DFT results

Task: estimate the HSE06+D3 result for C7H5AtO2 in P2_1.
Answer: mean radius of the first coordination shell around the astatine site 2.203 angstrom